First-principles data

Task: estimate the DFT-HSE06 result for a Hf atom (bonded to 1 H at 2.02 Å and 7 O at 2.07 to 2.29 Å; bonded to the added H; 3.7 Å into the orthorhombic Hf0.5Zr0.5O2 from the interface) at interstitial H (charge -1; 4.2 Å into the orthorhombic Hf0.5Zr0.5O2 from the interface) in a stack of interface model of orthorhombic Hf0.5Zr0.5O2(100) on a-SiO2 (remark: one small model of the interface; the alloy is an ordered stand-in).
Answer: Hf IAO charge (ground state) 1.47 e